Simulation summary

MS0 run on In4Al2P3As3 (R3, no. 146) finished: mean electron effective mass = 0.09 electron masses
DFT (PBEsol) run on FrLiZnPo2 (I-4m2, no. 119) finished: mean electron effective mass = 0.06 electron masses
GAM run on AgZnPS4 (I-4, no. 82) (remark: doubtful) finished: mean electron effective mass = 2.21 electron masses
DFT (r2SCAN) run on Ac4O4BrCl3 (I4mm, no. 107) finished: mean electron effective mass = 0.52 electron masses
mBJ run on AlGaSbAs (Cmmm) finished: mean electron effective mass = 0.12 electron masses
DFT (PBEsol) run on AlGa5Si6P6 (Cm, no. 8) (remark: doubtful) finished: mean electron effective mass = 0.33 electron masses
hybrid DFT (HSE06) run on Ga2GeSe (I-42d, no. 122) finished: mean electron effective mass = 0.06 electron masses
DFT (r2SCAN) run on Sr2Ca6SiGe3 (Pm, no. 6) finished: mean electron effective mass = 0.26 electron masses
DFT (PBEsol) run on Al4NP3 (R3m, no. 160) finished: mean electron effective mass = 0.18 electron masses
MS2 run on Mg5S3TeSe (Imm2, no. 44) (remark: doubtful) finished: mean electron effective mass = 0.33 electron masses
r2SCAN+D3(BJ) run on Al6P5Sb (C2, no. 5) finished: mean electron effective mass = 0.30 electron masses
r2SCAN+D3(BJ) run on ScIn2AlN4 (I-4, no. 82) finished: mean electron effective mass = 0.33 electron masses